First-principles data

PBE gives As incorporated on the Sn sublattice in tetragonal RuSn2 [I4/mcm, no. 140] (25% As) a density of states N(E) averaged over approximately EF ± 0.4 eV of 0.532 states/eV per atom.